First-principles data

According to r2SCAN-D4//ωB97X-D3(BJ), the product complex of the gas-phase ligand exchange Ir(acac)(cod) + BH3 → IrH(cod) + BH2OC(CH3)(CHC(CH3)(O)) (singlet; acac: acetylacetonate, cod: 1,5-cyclooctadiene) (remark: not checked against measurements) has an enthalpy relative to the separated reactants at 298 K of -147.3 kJ mol⁻¹.

At the binary-encounter-Bethe (BEB) theory on Hartree-Fock orbitals with an ωB97M-V threshold level, gaseous Ta(GeH3)Cl4 (name: tetrachloro(germyl)tantalum) (remark: not checked against measurements; Hartree-Fock's electronic state may differ from DFT's) shows a total ionisation cross section σ_ion for 10 eV electrons of 0.0752 Å², a total ionisation cross section σ_ion for 12 eV electrons of 0.428 Å², a total ionisation cross section σ_ion for 15 eV electrons of 2.19 Å², a total ionisation cross section σ_ion for 20 eV electrons of 7.31 Å², a total ionisation cross section σ_ion for 30 eV electrons of 14.0 Å² and a total ionisation cross section σ_ion for 50 eV electrons of 19.1 Å².

According to rev-vdW-DF2, Ir* on Ir(111) in the presence of 2.9 preadsorbed I* per nm² (lateral cell area: 1.03 nm²) (remark: this method missed its lab check on clean surfaces) has a ΔE_f (reference: Ir(s)) of 1.59 eV and a change in E_ads with respect to the pristine surface (positive = less strongly bound) of -0.24 eV.

According to DD-PBE0 on HSE06 geometries, B_Si-As_Si in quartz (silicon(IV) oxide) in P3₂21 (charge +1, spin 1/2, about C1 symmetry, nucleus: Si with 4 O at 1.60 to 1.65 Å, 3.32 Å from the atom with the most spin) (remark: HSE06, which gave the structure, may spread the hole too far; the isotropic part lacks core polarization) has a ²⁹Si isotropic hyperfine coupling constant of 13.5 MHz and an anisotropic ²⁹Si hyperfine constant b (A∥ = a + 2b) of -0.36 MHz.